Compound  Space group  System  Method  Result  measured
Ca1 Mg17 S18 Se18 Zn18  P3m1  -  r2SCANh  calculated band gap 3.17 eV  -
As1 Ge1 P1 Zn1  I212121  -  DFT-r2SCAN  shear modulus 49 GPa; Young's modulus 122 GPa  -
Mn2 Sn1  C2/m  -  DFT-r2SCAN  shear modulus 36 GPa; Young's modulus 92 GPa  -
Cd2 Hg2 Mg1 Te5  C2  neutral Te vacancy, Te-rich  DFT-r2SCAN  defect formation energy 1.85 eV  -
ThCr2Si2-type LaCo2Si2  I4/mmm  -  DFT-r2SCAN  root-mean-square Fermi velocity 3.65 10⁵ m/s; plasma frequency along a 3.28 eV; plasma frequency along b 3.28 eV; plasma frequency along c 4.14 eV  -
magnesium germanium arsenide (MgGeAs2)  I-42d  Ni substituting for Ge  the study of a defect (r2SCAN, against HSE06's band edges)  defect's formation energy in mid-gap, under the growth that favours it 1.94 eV  -
sodium silicide (NaSi)  C2/c  (100)-oriented surface  DFT-r2SCAN  surface energy 0.26 J/m2  -
C1 Ta2 Zr1  Cmmm  N at an interstitial site  DFT-r2SCAN  binding energy of one added N atom 2.86 eV; volume that one added N atom takes up 4.7 Å³; change of the cell's net moment with one N atom added 0.00 μB  -
defect chalcopyrite CdGa2Se4  I-4  -  G0W0 with spin-orbit coupling  calculated band gap 2.67 eV  band gap = 2.43 eV (defect chalcopyrite, 298 K)
Au2 Lu2 Sn1(110) surface  P4/mbm  -  DFT-r2SCAN  surface energy 1.25 J/m2  -
As4 Ga2 Si1 Zn1  I-42m  -  r2SCAN+rVV10, at 300 K with vibrations  volume at 300 K with vibrations by r2SCAN 22.03 Å³ per atom  -
Ba2CaBi2  Cmc21  -  HSE06 with spin-orbit coupling  excess of the least direct gap over the band gap by HSE06 with spin-orbit coupling 0.11 eV; narrowing of HSE06's band gap by spin-orbit coupling 0.42 eV  -